First-principles data

Crystal  Space group  Theory  Remark  Result
TmMnCo2Si2  Pmn21  r2SCAN  4f moments left out  lead of parallel spins with both orders on one structure 19.0 meV per magnetic atom; change of the lead of parallel spins for each 1% more volume -1.96 meV per magnetic atom; excess volume of parallel spins over the opposed order -0.54 %; size of the moments with parallel spins over that in the opposed order 1.00
K2NiMnCl6  P21/c  r2SCAN+U  -  lead of parallel spins with both orders on one structure -78.4 meV per magnetic atom; change of the lead of parallel spins for each 1% more volume 2.16 meV per magnetic atom; excess volume of parallel spins over the opposed order 0.73 %; size of the moments with parallel spins over that in the opposed order 1.02
Cu5Fe2Cr3O10  C2/m  r2SCAN+U  -  lead of parallel spins with both orders on one structure -18.3 meV per magnetic atom; change of the lead of parallel spins for each 1% more volume 1.81 meV per magnetic atom; excess volume of parallel spins over the opposed order 0.40 %; size of the moments with parallel spins over that in the opposed order 1.01; share of the antiparallel order's lead that 1% more volume takes away 9.9 %; lead of the antiparallel order, with both orders on one structure 18 meV per magnetic atom
Sc2MnFe2Co  C2/m  r2SCAN  -  lead of parallel spins with both orders on one structure 65.6 meV per magnetic atom; change of the lead of parallel spins for each 1% more volume 0.76 meV per magnetic atom; excess volume of parallel spins over the opposed order 0.78 %; size of the moments with parallel spins over that in the opposed order 1.12